Calculated properties

Si–Y–O–N glass (30.2 at.% Si, 10.6 at.% Y, 24.9 at.% O and 34.3 at.% N) was studied in r2SCAN+rVV10 (remark: a learned potential made the glass; this method failed its lab check; its conductivities tend to be low), where its Allen-Feldman thermal conductivity (100 K) equals 0.390 W/(m K), its Allen-Feldman thermal conductivity (150 K) equals 0.575 W/(m K), its Allen-Feldman thermal conductivity (200 K) equals 0.714 W/(m K), its Allen-Feldman thermal conductivity (250 K) equals 0.817 W/(m K), its Allen-Feldman thermal conductivity (400 K) equals 1.00 W/(m K) and its Allen-Feldman thermal conductivity (500 K) equals 1.07 W/(m K). Si–Al–O–N glass (29.1 at.% Si, 7.7 at.% Al, 49.9 at.% O and 13.3 at.% N) was studied in r2SCAN+rVV10 (remark: a learned potential made the glass), where its Cahill-Pohl minimum thermal conductivity at 300 K equals 1.3 W/(m K), its Cahill-Pohl minimum thermal conductivity at high temperature equals 1.6 W/(m K), its longitudinal speed of sound equals 7.28 km/s and its transverse speed of sound equals 4.29 km/s. Ta–Sc–Mg–O glass (25.4 at.% Ta, 3 at.% Sc, 1.8 at.% Mg and 69.8 at.% O) was studied in r2SCAN+rVV10 (remark: a learned potential made the glass), where its density equals 7.332 g/cm³, its Young's modulus equals 104.415 GPa, its mean coordination of the cations equals 5.726, its mean bond length equals 1.989 Å and its formation energy equals -3.088 eV/atom. Within DFT (r2SCAN), Sr$_\text{Hf}$ in HfSiO$_4$ glass (avg. over sites) (remark: the same calculation in HSE06 failed its lab check; a learned potential made the glass) is found to have a transition level above valence band (0/-1) of 1.05 eV, a transition level above valence band (-1/-2) of 0.96 eV and a transition level above valence band (0/-2) of 1.00 eV.